Simulation summary

formula & space group & system & method & remark & E_surf [J m⁻²] \\
\hline
(110)-oriented Rb₂PdF₃Cl surface & #38 & 7.1 Å film & r²SCAN+SOC & doubtful: it includes the strain energy of another functional's geometry & 0.24 \\
Co5NiAl6 & P2/m & (100) surface, 6.0 Å film & PET-OMAD-S (machine-learned potential) & - & 2.20 \\
ZrPdSb & Pnma & (001) surface, 4.0 Å film & r2SCAN & - & 1.48 \\
(112̄0)-oriented Sc₄RhAu₂Ag surface & #166 & 4.7 Å film & SevenNet-0 (machine-learned potential) & - & 0.88 \\
(010)-oriented Cs₂SrPb₂Se₄ surface & #12 & 8.6 Å film & PBEsol & - & 0.36 \\
(010)-oriented CoSn₄ surface & #68 & 11.5 Å film & HSE06 & doubtful: it includes the strain energy of another functional's geometry & 0.61 \\
Hf2CrN3 & Immm & (001) surface, 4.6 Å film & r2SCAN & - & 3.10 \\
HfPdAs & P-62m & (10-10) surface, 11.5 Å film & r²SCAN+SOC & doubtful: it includes the strain energy of another functional's geometry & 1.55 \\